crystal & system & theory & remark & 0 K thermochemical threshold energy [eV] \\
\hline
gas-phase dissociative ionization e⁻ + InMe2(OPh) → InMe(OPh)⁺ + CH3 + 2 e⁻ & - & ωB97M-V//ωB97X-D3(BJ) & not checked against measurements & 9.37 \\
ionizing electron–Co(SiH3) collision yielding SiH3⁺ + Co + 2e in the gas phase & - & CCSD(T)//ωB97X-D3(BJ) & not checked against measurements & 10.66 \\
gas-phase dissociative ionization e⁻ + InMe2(SiH3) → InMe(SiH3) + CH3⁺ + 2 e⁻ & - & r²SCAN-D4//ωB97X-D3(BJ) & not checked against measurements & 12.54 \\
gas-phase dissociative ionization e⁻ + PhEt → CH2Ph + CH3⁺ + 2 e⁻ & parent molecule: ethylbenzene & ωB97M-V//ωB97X-D3(BJ) & - & 13.06 \\
gas-phase dissociative ionization e⁻ + PtMe3 → PtMe2 + CH3⁺ + 2 e⁻ & - & B2GP-PLYP-D3(BJ)//ωB97X-D3(BJ) & not checked against measurements & 10.97 \\
the gas-phase dissociative ionization e⁻ + CH3CHF2 → CHF2 + CH3⁺ + 2 e⁻ & parent molecule: 1,1-difluoroethane & r²SCAN-D4//ωB97X-D3(BJ) & - & 13.91 \\
the gas-phase dissociative ionization e⁻ + InHF → InH⁺ + F + 2 e⁻ & - & PBE0-D3(BJ)//ωB97X-D3(BJ) & not checked against measurements & 11.48 \\
dissociative attachment process e + RhF(CO)3 → F + Rh(CO)3⁻ in the gas phase & - & B2GP-PLYP-D3(BJ)//ωB97X-D3(BJ) & not checked against measurements & 1.49 \\
Ir(CO)⁺ formation from gas-phase IrF(CO) (e⁻ + IrF(CO) → Ir(CO)⁺ + F + 2e⁻) & - & PBE0-D3(BJ)//ωB97X-D3(BJ) & not checked against measurements & 12.75 \\
BH2(NH3)⁺ formation from gas-phase BH3(NH3) (e⁻ + BH3(NH3) → BH2(NH3)⁺ + H + 2e⁻) & - & ωB97M-V//ωB97X-D3(BJ) & not checked against measurements & 9.92 \\
the gas-phase ion-pair formation e⁻ + PBr → P⁺ + Br⁻ + e⁻ & - & PBE0-D3(BJ)//ωB97X-D3(BJ) & not checked against measurements & 10.16 \\
dissociative electron capture by Bi(OH) in the gas phase to form Bi⁻ and OH & - & r²SCAN-D4//ωB97X-D3(BJ) & not checked against measurements & 1.62 \\